First-principles data

Ca2MnN2 (calcium manganese nitride) [C2/m] | LDA (remark: not the ground state) | magnetization M: 0.18 Bohr magnetons per atom
Os2AlInO8 [P-1] | PBEsol | D(E) averaged from about 0.4 eV below to about 0.4 eV above E_F: 0.517 states/eV per atom | spin polarization near the Fermi level: -5.00 % | arithmetic mean of the Voigt and Reuss shear moduli: 97.98 GPa | Hill-averaged Young's modulus: 256.9 GPa | ω_max(Γ) of the simulation cell: 758.8 cm⁻¹ | maximum local spin moment: 0.531 μ_B
Ta2O5 [Cmmm], +2.4% shear strain between [100] and [010] | r2SCAN (remark: without LO-TO splitting) | top zone-centre optical mode: 860 cm⁻¹
Nb5MoCN5 [P3m1] | r2SCAN (remark: doubtful) | basal-plane resistivity due to electron-phonon scattering at 300 K: 24.83 uOhm cm | c-axis electron-phonon resistivity at 300 K: 687.9 uOhm cm | electron-phonon coupling strength λ: 0.238 | electron mean free path at 300 K: 7.229 nm
HfPdAgAl intermetallic [F-43m] | PBEsol | lowest zone-center optical phonon frequency (negative if imaginary): 99.90 cm⁻¹ | electron-phonon coupling strength λ: 0.615 | electron mean free path at 300 K: 4.077 nm
CaYSi2 (calcium yttrium silicide) [Amm2] | PET-OMAD-S (machine-learned potential) | volume: 21.7 A^3/atom
ScHfNi intermetallic [P4/nmm] | PBEsol+DMFT | largest local d moment surviving at long times in the paramagnet: 0.041 μ_B | highest instantaneous on-site magnetic moment of the d electrons: 1.046 μ_B | mass enhancement factor: 1.036
InGa2AlP4 [P-42m], +1% biaxial strain in the (001) plane | PBEsol on HSE06 bands with spin–orbit coupling | directionally averaged electron mobility at 300 K: 400.9 cm²/Vs | electron mobility μ_n (avg. in strained plane, T = 300 K): 478.5 cm²/Vs | 300 K electron mobility, perpendicular to the plane of strain: 245.6 cm²/Vs | p-type carrier mobility at 300 K (orientational average): 303.2 cm²/Vs | average hole drift mobility in the plane of strain at 300 K: 245.7 cm²/Vs | μ_h (300 K, perpendicular to the strained plane): 418.2 cm²/Vs